Simulation summary

Within HSE06 on r²SCAN geometries, an O atom (bonded to 1 Ga and 2 Zn; 2.15 Å from the defect) at an O vacancy holding two H (charge +2; as one H on metal and a hydroxyl; the missing O was bonded to 2 In, 1 Ga and 1 Zn; nearest metals Ga at 1.9 Å, Zn at 2.1 Å, In at 2.3 Å, In at 2.5 Å and Zn at 3.3 Å) in a-InGaZnO₄ cooled at a rate of 3 × 10¹² K/s (remark: such values missed their lab check; a learned potential made the glass) is found to have a nuclear quadrupole coupling constant C_Q of ¹⁷O of 5.06 MHz.